[HSE06 hybrid DFT] SrSnN2O8 in C2/m: average volume per atom = 11.7 Å³/atom
[evGW0@r2SCAN] ZnGa2Se4 in Fd-3m: computed energy band gap = 1.51 eV; vs measured: ZnGa2Se4 (phase not stated): band gap = 2.2 eV (298 K, approximate; structure uncertain)
[SevenNet-l3i5 (machine-learned potential)] BGa3Al3Sb7 in No. 160: ΔHf = -0.01 eV/atom
[HSE06 hybrid DFT] Ge3SeTe2 in No. 59, uniaxially strained by +2.4% along [100], zero transverse strain: computed lowest direct bandgap = 0.760 eV
[DFT-LDA] MgZrPd in No. 189: density of electronic states g(E) within roughly 0.2 eV on either side of the Fermi level = 0.816 states/eV per atom
[HSE03] UCu2P2O10 in C2/m, +2% biaxial strain in the (010) plane: computed energy band gap = 3.51 eV
[DSH] Rb3RhH6 in Fm-3m, at 6 GPa: computed lowest direct bandgap = 6.374 eV
[DFT (PBEsol)] K4InBrCl4 in No. 8, (001) plane strained biaxially by +1.2% (remark: doubtful): electron band mass = 0.63 m_e
[r2SCAN meta-GGA] VReFe4 in F-43m, -1% biaxial strain in the (001) plane: density of electronic states g(E) within roughly 0.2 eV on either side of the Fermi level = 1.021 states/eV per atom, spin polarization near EF = -3.82 %, largest atomic spin magnetic moment = 2.605 μB
[MN12-L] Sc4TeSe5 in C2, +3.6% uniaxial strain along [100]: computed lowest direct bandgap = 1.555 eV
[r2SCAN meta-GGA] MgNb2C in R3m: second-order elastic constant C13 = 61.21 GPa, second-order elastic constant C33 = 209.1 GPa, second-order elastic constant C44 = 70.61 GPa, ν_VRH = 0.266, polycrystalline longitudinal elastic wave velocity vl = 6.287 km s⁻¹, vt (polycrystal) = 3.552 km s⁻¹
[CHGNet 0.3.0 (machine-learned potential)] TaTiMn4B2 in No. 38, ε_[100] = +0.8%, uniaxial (remark: doubtful: it relaxed to a cell whose proportions differ from the given one's by over 8%): average volume per atom = 10.8 Å³/atom
[DFT (PBEsol)] PAs3Te6 in No. 11: average volume per atom = 27.9 Å³/atom
[DFT (PBEsol)] MnGe in No. 198, noncoplanar tetrahedral spin state: net magnetization = 0.00 μB per atom; vs measured: MnGe (B20, P213): saturation moment per atom = 0.95 μB (in a saturating field, 5 K, approximate; field-induced technical saturation above about 13 T, helimagnet, magnetization curves)
[WC] HgCdSeTe in P-4m2 (remark: doubtful: it includes the strain energy of another functional's geometry): ΔHf = -0.31 eV/atom
[r2SCAN+D3(BJ)] C2H6N10O2 in No. 2, (001) plane strained biaxially by +2%: computed lowest direct bandgap = 3.668 eV
[OFR2] AsSe in No. 36, at a pressure of 4.5 GPa: density of electronic states g(E) within roughly 0.4 eV on either side of the Fermi level = 0.359 states/eV per atom
[HSE06 hybrid DFT] Sc2CrAuC in No. 65, moments aligned ↑↑↓: density of electronic states g(E) within roughly 0.4 eV on either side of the Fermi level = 0.290 states/eV per atom, spin polarization near EF = 2.81 %, largest atomic spin magnetic moment = 2.359 μB
[BEEF-vdW] LiNi2IO6 in R3: computed lowest direct bandgap = 1.337 eV
[DFT-LDA] CaBi2HfO6 in No. 187: direction-averaged hole mass mh (harmonic mean) = 0.938 m_e
[DFT (PBEsol)] Pd9NiAg2 in No. 123, (001) plane strained biaxially by -2%: average volume per atom = 14.4 Å³/atom
[HSE06 hybrid DFT] Mn4AuC2As in No. 187: net magnetization = 1.78 μB per atom
[BEEF-vdW] Pd8Zn2Pb in No. 12 (remark: doubtful: it includes the strain energy of another functional's geometry): ΔHf = -0.31 eV/atom
[PET-MAD-S 1.6 (machine-learned potential)] Ta3W13 in No. 38, ε_[010] = -1%, uniaxial: average volume per atom = 16.2 Å³/atom
[MACE-MPA-0 (machine-learned potential)] OsAlO4 in No. 14 (remark: without LO-TO splitting): top zone-centre optical mode = 681 1/cm
[DFT-LDA] Sc3CoPt2 in P4/mmm, +1.5% biaxial strain in the (001) plane, other dimensions held (remark: doubtful): net magnetization = 0.03 μB per atom
[r2SCAN meta-GGA] Ca2IrO4 in I4/mmm: mass per unit volume = 6.193 g/cm^3, mean nearest-neighbour distance = 2.043 Å, a-axis lattice constant = 3.874 Å, lattice parameter c = 12.02 Å, ⟨d⟩ from the Ca site to its 9 NNs = 2.633 Å
[SevenNet-0+D3(BJ) (machine-learned potential)] Rb2LaYO4 in No. 10 (remark: without LO-TO splitting): top zone-centre optical mode = 464 1/cm
[DFT (PBEsol)] Ba2TlSbO6 in No. 225: average volume per atom = 14.9 Å³/atom
[r2SCAN meta-GGA] AgSbO2 in No. 166 (remark: doubtful): ΔHf = -0.28 eV/atom
[r2SCAN meta-GGA] Fe3Ir in No. 123, (001) plane strained biaxially by +1.2%: net magnetization = 2.43 μB per atom
[rev-vdW-DF2] InGa7Se5S3 in No. 156, (0001) plane strained biaxially by -1.5%: direction-averaged hole mass mh (harmonic mean) = 0.309 m_e, E_strained − E_unstrained = 4.125 meV per atom, half-trace of the in-plane stress tensor (compression negative) = -1.754 GPa